Relaxed structures from a DFT study of the step Zn(CH3)2(g) + H* → ZnCH3* + CH4(g) (at a surface P atom; with one H on each dimer) on H-covered In0.5Ga0.5P(001)-2×2

They can include metastable forms, forms that only their symmetry keeps from distorting, and reference structures, such as a clean host or a free molecule. Many lattices were held, and may come from another functional. Learned potentials proposed many of the starting structures, and made any amorphous part.

A slab (1 C, 12 Ga, 18 H, 12 In, 32 P and 1 Zn atoms), relaxed in r2SCAN+rVV10 with the first 28 atoms held:
76
Lattice="11.3226 0 0 0 11.3226 0 0 0 24" pbc="T T F"
H 0.646 0.646 4.75
H 6.308 0.646 4.75
H 2.184 2.184 4.75
H 7.846 2.184 4.75
H 5.015 5.015 4.75
H 10.676 5.015 4.75
H 0.646 6.308 4.75
H 6.308 6.308 4.75
H 2.184 7.846 4.75
H 7.846 7.846 4.75
H 5.015 10.676 4.75
H 10.676 10.676 4.75
P 1.415 1.415 5.679
P 7.077 1.415 5.679
P 4.246 4.246 5.679
P 9.907 4.246 5.679
P 1.415 7.077 5.679
P 7.077 7.077 5.679
P 4.246 9.907 5.679
P 9.907 9.907 5.679
Ga 2.831 0 7.094
In 8.492 0 7.094
Ga 0 2.831 7.094
Ga 5.661 2.831 7.094
In 2.831 5.661 7.094
Ga 8.492 5.661 7.094
In 0 8.492 7.094
In 5.661 8.492 7.094
P 4.234 1.458 8.415
P 7.24 4.101 8.401
P 1.395 4.136 8.482
P 9.797 7.072 8.521
P 1.482 10.013 8.518
P 9.938 1.561 8.558
P 4.155 7.181 8.573
P 7.119 9.898 8.598
Ga 0.038 0.091 9.746
In 5.746 5.63 9.74
Ga 2.841 2.812 9.752
Ga 8.566 8.58 9.84
Ga 8.561 2.891 10.038
In 11.32 5.632 10.022
In 5.703 0.088 10.076
In 2.849 8.632 10.191
P 1.505 1.386 11.043
P 9.961 10.025 11.045
P 4.202 4.178 11.067
P 7.15 7.213 11.098
P 7.19 1.576 11.566
P 9.841 4.244 11.554
P 1.47 7.015 11.644
P 4.388 9.931 11.739
Ga 5.495 3.021 12.633
Ga 3.142 5.586 12.639
Ga 8.757 11.305 12.634
In 0.1 2.64 12.744
Ga 5.816 8.28 12.685
In 11.116 8.595 12.825
In 2.857 0.284 12.907
In 8.446 5.948 12.862
P 7.709 9.372 13.764
P 2.263 3.687 13.886
P 6.321 4.902 13.892
P 4.805 6.566 14.005
P 0.686 10.708 14.047
P 10.343 0.855 14.208
P 3.895 2.194 14.232
P 9.235 7.852 14.381
H 7.312 9.841 15.04
H 1.977 4.09 15.213
H 0.919 10.381 15.403
Zn 5.805 4.249 15.984
C 5.336 3.842 17.796
H 4.255 3.936 17.928
H 5.623 2.815 18.034
H 5.834 4.519 18.494

A slab (1 C, 12 Ga, 18 H, 12 In, 32 P and 1 Zn atoms), relaxed in rev-vdW-DF2 with the first 28 atoms held:
76
Lattice="11.3226 0 0 0 11.3226 0 0 0 24" pbc="T T F"
H 0.646 0.646 4.75
H 6.308 0.646 4.75
H 2.184 2.184 4.75
H 7.846 2.184 4.75
H 5.015 5.015 4.75
H 10.676 5.015 4.75
H 0.646 6.308 4.75
H 6.308 6.308 4.75
H 2.184 7.846 4.75
H 7.846 7.846 4.75
H 5.015 10.676 4.75
H 10.676 10.676 4.75
P 1.415 1.415 5.679
P 7.077 1.415 5.679
P 4.246 4.246 5.679
P 9.907 4.246 5.679
P 1.415 7.077 5.679
P 7.077 7.077 5.679
P 4.246 9.907 5.679
P 9.907 9.907 5.679
Ga 2.831 0 7.094
In 8.492 0 7.094
Ga 0 2.831 7.094
Ga 5.661 2.831 7.094
In 2.831 5.661 7.094
Ga 8.492 5.661 7.094
In 0 8.492 7.094
In 5.661 8.492 7.094
P 4.232 1.461 8.434
P 7.239 4.102 8.418
P 1.4 4.135 8.503
P 9.793 7.08 8.541
P 1.482 10.01 8.54
P 9.939 1.559 8.578
P 4.154 7.183 8.597
P 7.124 9.894 8.619
Ga 0.043 0.096 9.79
Ga 2.851 2.818 9.799
In 5.754 5.637 9.78
Ga 8.574 8.589 9.894
In 0.003 5.641 10.047
In 5.705 0.092 10.102
Ga 8.562 2.895 10.069
In 2.855 8.641 10.236
P 1.519 1.385 11.105
P 4.212 4.188 11.134
P 9.975 10.028 11.117
P 7.16 7.213 11.168
P 7.191 1.579 11.616
P 9.846 4.251 11.595
P 1.474 7.017 11.692
P 4.402 9.938 11.791
Ga 5.499 3.016 12.715
Ga 3.152 5.604 12.718
Ga 8.762 11.32 12.711
In 0.093 2.637 12.807
Ga 5.815 8.278 12.769
In 8.469 5.953 12.949
In 11.126 8.585 12.915
In 2.886 0.297 12.99
P 7.71 9.38 13.85
P 2.258 3.697 13.96
P 6.33 4.906 13.99
P 4.8 6.581 14.126
P 0.699 10.716 14.129
P 10.339 0.871 14.316
P 3.908 2.204 14.345
P 9.246 7.855 14.502
H 7.305 9.854 15.137
H 1.96 4.103 15.298
H 0.936 10.392 15.499
Zn 5.858 4.253 16.115
C 5.364 3.839 17.933
H 4.274 3.945 18.041
H 5.641 2.801 18.171
H 5.86 4.517 18.642

A slab (1 C, 12 Ga, 18 H, 12 In, 32 P and 1 Zn atoms), relaxed in PBEsol with the first 28 atoms held:
76
Lattice="11.3226 0 0 0 11.3226 0 0 0 24" pbc="T T F"
H 0.646 0.646 4.75
H 6.308 0.646 4.75
H 2.184 2.184 4.75
H 7.846 2.184 4.75
H 5.015 5.015 4.75
H 10.676 5.015 4.75
H 0.646 6.308 4.75
H 6.308 6.308 4.75
H 2.184 7.846 4.75
H 7.846 7.846 4.75
H 5.015 10.676 4.75
H 10.676 10.676 4.75
P 1.415 1.415 5.679
P 7.077 1.415 5.679
P 4.246 4.246 5.679
P 9.907 4.246 5.679
P 1.415 7.077 5.679
P 7.077 7.077 5.679
P 4.246 9.907 5.679
P 9.907 9.907 5.679
Ga 2.831 0 7.094
In 8.492 0 7.094
Ga 0 2.831 7.094
Ga 5.661 2.831 7.094
In 2.831 5.661 7.094
Ga 8.492 5.661 7.094
In 0 8.492 7.094
In 5.661 8.492 7.094
P 4.237 1.454 8.412
P 7.24 4.102 8.394
P 9.936 1.561 8.548
P 1.397 4.137 8.476
P 9.798 7.073 8.517
P 1.482 10.01 8.513
P 4.152 7.185 8.566
P 7.121 9.895 8.592
Ga 0.042 0.099 9.735
Ga 2.851 2.818 9.741
In 5.751 5.642 9.724
Ga 8.575 8.587 9.837
Ga 8.566 2.896 10.025
In 0 5.633 10.011
In 5.705 0.084 10.066
In 2.853 8.639 10.184
P 1.512 1.395 11.03
P 4.21 4.19 11.049
P 9.968 10.034 11.034
P 7.151 7.219 11.088
P 7.196 1.575 11.543
P 9.846 4.246 11.543
P 1.474 7.017 11.617
P 4.395 9.934 11.725
Ga 5.503 3.021 12.602
Ga 3.152 5.6 12.618
Ga 8.766 11.315 12.617
In 0.105 2.64 12.729
Ga 5.819 8.282 12.68
In 8.458 5.959 12.842
In 11.126 8.594 12.796
In 2.882 0.309 12.882
P 7.726 9.37 13.733
P 2.272 3.692 13.841
P 6.328 4.907 13.855
P 4.812 6.564 13.998
P 0.706 10.712 13.993
P 10.361 0.853 14.19
P 3.911 2.215 14.213
P 9.254 7.856 14.357
H 7.338 9.835 15.028
H 1.982 4.089 15.183
H 0.937 10.381 15.363
Zn 5.787 4.256 15.939
C 5.339 3.857 17.752
H 4.251 3.951 17.901
H 5.635 2.824 17.993
H 5.852 4.546 18.442
